First-principles data

Compound  Theory  Mean Bader atomic volume of yttrium [Å3]  Mean Bader atomic volume of platinum [Å3]
FeB-type PtY  r²SCAN  15.1  29.0